## SiO2(101) (α-cristobalite, 4.9 single silanols/nm²), band of the Si-O stretch of OH bonded to Mg and Si (one mode per cell) at the reacting site after the step Mg-O-H* + Hf(NMe2)4 → Mg-O-Hf(NMe2)3* + HNMe2 (earlier: MgCp2 binds at O-H and loses Cp as CpH, then H2O replaces the grafted group's Cp with OH, releasing CpH), A_cell = 1.6 nm²
rev-vdW-DF2 results
remark: the product may have lower forms
average length of the bonds undergoing the stretching vibration: 1.683 Å

## bare, unpassivated (001) surface of the monoclinic polymorph of HfO2, C atom (bonded to 3 H and Si; one of 5 alike) of intact adsorbed SiMe3(NHSiMe3), surface coverage 0.95 nm⁻²
r2SCAN ΔSCF on r2SCAN+rVV10 geometries results
remark: its lab check passed, but had no case like this; the surface is metastable, as it has a lower form; at best metastable, as a reacted form is lower; a bond of the surface opens
binding energy E_b of the carbon 1s level with respect to the vacuum level of the surface without adsorbates (calibrated to one measured line): 289.60 eV